Calculations on MgV5O12 (P1) with r2SCAN+U yield a gap slope with pressure of -2.0 meV/GPa, a computed gap slope with log volume of 0.14 eV, a computed least direct gap slope with log volume of -0.35 eV, a log moment slope with log volume of 0.11 and a hydrostatic bulk modulus of 69.1 GPa. Calculations on SrLa2SnO6 (R3) with r2SCAN meta-GGA yield a gap slope with pressure of 58.8 meV/GPa, a computed gap slope with log volume of -5.60 eV, a computed least direct gap slope with log volume of -6.30 eV and a hydrostatic bulk modulus of 95.2 GPa. Calculations on Hg2Cd2ZnTe5 (I-4m2) with r2SCAN+rVV10 yield a gap slope with pressure of 64.1 meV/GPa, a computed gap slope with log volume of -2.86 eV, a computed least direct gap slope with log volume of -2.86 eV and a hydrostatic bulk modulus of 44.7 GPa. Calculations on C7H11NO8Sr (P-1) with r2SCAN+rVV10 yield a gap slope with pressure of -26.5 meV/GPa, a computed gap slope with log volume of 0.73 eV, a computed least direct gap slope with log volume of 0.65 eV and a hydrostatic bulk modulus of 27.6 GPa. With r2SCAN meta-GGA, we obtain for Ag2MgInF7 (Imma) a gap slope with pressure of -32.8 meV/GPa, a computed gap slope with log volume of 2.36 eV, a computed least direct gap slope with log volume of 2.35 eV and a hydrostatic bulk modulus of 72.1 GPa. With r2SCAN meta-GGA, we obtain for BaTa2O6 (barium metatantalate) (P4/mmm) a gap slope with pressure of 13.8 meV/GPa, a computed gap slope with log volume of -2.93 eV, a computed least direct gap slope with log volume of -2.24 eV and a hydrostatic bulk modulus of 213 GPa. With r2SCAN+rVV10, we obtain for K2Nb3Br9 (C2/m) a gap slope with pressure of -53.4 meV/GPa, a computed gap slope with log volume of 0.93 eV, a computed least direct gap slope with log volume of 0.70 eV and a hydrostatic bulk modulus of 17.4 GPa. Calculations on HgCo(SeCN)4 (cobalt mercury tetraselenocyanate) (I-4) with r2SCAN meta-GGA yield a gap slope with pressure of 8.2 meV/GPa, a computed gap slope with log volume of -0.07 eV, a computed least direct gap slope with log volume of 0.26 eV, a log moment slope with log volume of 0.00 and a hydrostatic bulk modulus of 8.2 GPa. With r2SCAN meta-GGA, we obtain for Sr2ScSbO6 (I4/m) a gap slope with pressure of 51.7 meV/GPa, a computed gap slope with log volume of -8.15 eV, a computed least direct gap slope with log volume of -8.11 eV and a hydrostatic bulk modulus of 158 GPa. Calculations on ZnAuF5 (P-1) with r2SCAN meta-GGA yield a gap slope with pressure of -6.0 meV/GPa, a computed gap slope with log volume of 0.19 eV, a computed least direct gap slope with log volume of 1.64 eV and a hydrostatic bulk modulus of 31.9 GPa. With r2SCAN meta-GGA, we obtain for SrMgGe2O6 (C2/c) a gap slope with pressure of 27.4 meV/GPa, a computed gap slope with log volume of -1.77 eV and a hydrostatic bulk modulus of 64.6 GPa. With r2SCAN+rVV10, we obtain for SrYCuTe2S (Cmcm) a gap slope with pressure of -54.2 meV/GPa, a computed gap slope with log volume of 2.88 eV and a hydrostatic bulk modulus of 53.2 GPa. With r2SCAN+rVV10, we obtain for Rb2Mg3SiAs4 (C222) a gap slope with pressure of 22.9 meV/GPa, a computed gap slope with log volume of -0.61 eV, a computed least direct gap slope with log volume of -2.12 eV and a hydrostatic bulk modulus of 26.5 GPa. Calculations on La4CrOS6 (Cm) with r2SCAN meta-GGA yield a gap slope with pressure of -13.5 meV/GPa, a computed gap slope with log volume of 1.02 eV, a computed least direct gap slope with log volume of 0.41 eV, a log moment slope with log volume of 0.18 and a hydrostatic bulk modulus of 75.0 GPa. With r2SCAN+U, we obtain for BaFe2O4 (barium monoferrite) (P6_322) a gap slope with pressure of 5.8 meV/GPa, a computed gap slope with log volume of -0.45 eV, a computed least direct gap slope with log volume of 0.03 eV, a log moment slope with log volume of 0.11 and a hydrostatic bulk modulus of 76.6 GPa. Calculations on Ag3Sn2Si3P6 (I-43m) with r2SCAN meta-GGA yield a gap slope with pressure of -30.5 meV/GPa, a computed gap slope with log volume of 2.32 eV, a computed least direct gap slope with log volume of 2.60 eV and a hydrostatic bulk modulus of 76.2 GPa. With r2SCAN meta-GGA, we obtain for Cu4TiSe4 (I-42m) a gap slope with pressure of 0.0 meV/GPa, a computed gap slope with log volume of 0.00 eV, a computed least direct gap slope with log volume of -0.89 eV and a hydrostatic bulk modulus of 69.1 GPa. With r2SCAN meta-GGA, we obtain for RbH2I3O9 (P1) a gap slope with pressure of -60.4 meV/GPa, a computed gap slope with log volume of 1.38 eV, a computed least direct gap slope with log volume of 1.39 eV and a hydrostatic bulk modulus of 22.8 GPa. Calculations on BaRh2Ge4S6 (Pbca) with r2SCAN meta-GGA yield a gap slope with pressure of 27.2 meV/GPa, a computed gap slope with log volume of -2.16 eV, a computed least direct gap slope with log volume of -2.16 eV and a hydrostatic bulk modulus of 79.6 GPa. Calculations on CeNBr (P4/nmm) with r2SCAN+rVV10 yield a gap slope with pressure of 8.0 meV/GPa, a computed gap slope with log volume of -0.19 eV and a hydrostatic bulk modulus of 23.4 GPa. Calculations on ordered BeTe0.5Se0.5 (I-42d) with r2SCAN meta-GGA yield a gap slope with pressure of -28.9 meV/GPa, a computed gap slope with log volume of 1.98 eV, a computed least direct gap slope with log volume of 1.98 eV and a hydrostatic bulk modulus of 68.4 GPa. With r2SCAN meta-GGA, we obtain for SrBiO3 (R3) a gap slope with pressure of 35.8 meV/GPa, a computed gap slope with log volume of -3.24 eV, a computed least direct gap slope with log volume of -3.07 eV and a hydrostatic bulk modulus of 90.5 GPa. With r2SCAN meta-GGA, we obtain for In2SnO5 (Pnma) a gap slope with pressure of 33.2 meV/GPa, a computed gap slope with log volume of -5.86 eV, a computed least direct gap slope with log volume of -6.63 eV and a hydrostatic bulk modulus of 176 GPa. With r2SCAN meta-GGA, we obtain for Ba3TeO6 (barium orthotellurate) (R-3) a gap slope with pressure of 82.6 meV/GPa, a computed gap slope with log volume of -8.00 eV, a computed least direct gap slope with log volume of -5.55 eV and a hydrostatic bulk modulus of 96.8 GPa.